formula & case & functional & remark & result \\
\hline
Ga dangling bond (backed by three N) with added F near the interface of SiO2 on the polar faces of GaN & 0.6 Å from the SiO2/Ga-face GaN(0001) interface (interface 1), on the GaN side & HSE06 & one site in one model & net spin moment of the cell at charge 0 0.00 μB; d_min of the F atom (bond to Ga, q = 0) 1.779 angstrom; atomic charge of F in the intrinsic atomic orbital basis, charge state 0 -0.54 e \\
interstitial-type H defect near the boundary of non-crystalline HfO2 on non-crystalline In3GaZn2O8 & depth of 0.2 Å in amorphous HfO2 from interface 1, 1 O neighbor(s) in charge state +1, 1 In and 1 Zn neighbor(s) in charge state -1 & HSE06 & one site in one model & net spin moment of the cell at charge +1 0.00 μB; d_min of the H atom (bond to O, q = +1) 0.961 angstrom; atomic charge of H in the intrinsic atomic orbital basis, charge state +1 0.36 e \\
a Si dangling bond (backed by three N) near the interface of SiO2 on Si3N4 & 6.8 Å into the amorphous Si3N4 from interface 1 & HSE06 & one site in one model & net spin moment of the cell at charge +1 0.00 μB; d_min of the Si atom (bond to N, q = +1) 1.683 angstrom; atomic charge of Si in the intrinsic atomic orbital basis, charge state +1 1.48 e \\
a Si dangling bond (backed by three Si) with added OH near the interface of HfO2 on Si(001) & 0.6 Å into the Si from interface 1, the upper (001) face of Si against HfO2 & HSE06 & one site in one model & net spin moment of the cell at charge 0 0.00 μB \\
indium vacancy with incorporated hydrogen near the interface between amorphous Al2O3 and the amorphous In3GaZn2O8 beneath it & depth in a-In3GaZn2O8 = 2.3 Å, relative to interface 1 & HSE06 & one site in one model & net spin moment of the cell at charge -1 1 μB; d_min of the H atom (bond to O, q = -1) 0.974 angstrom; atomic charge of H in the intrinsic atomic orbital basis, charge state -1 0.38 e; highest Hirshfeld atomic spin density, on O, q = -1 0.50 μB \\
a Si vacancy near the interface of pseudomorphic Si0.75Ge0.25 on Si(001) & 7.5 Å into the Si from interface 1, at a site bonded to 4 Si & HSE06 & one site in one model & net spin moment of the cell at charge 0 0.00 μB; d_min(Si–Si) across the vacancy, q = 0 2.96 angstrom \\
O vacancy with added H and F near the interface of amorphous SiO2 on amorphous InGaZnO4 & depth in a-SiO2 = 5.6 Å, relative to interface 1 & HSE06 & one site in one model & net spin moment of the cell at charge 0 0.00 μB \\
interstitial-type H defect near the boundary of non-crystalline HfO2 on non-crystalline InGa3Zn2O8 & depth of 0.9 Å in amorphous InGa3Zn2O8 from interface 2, 1 O neighbor(s) in charge state +1, 1 Hf and 2 Zn neighbor(s) in charge state -1 & HSE06 & one site in one model & net spin moment of the cell at charge +1 0.00 μB; d_min of the H atom (bond to O, q = +1) 0.983 angstrom; atomic charge of H in the intrinsic atomic orbital basis, charge state +1 0.36 e \\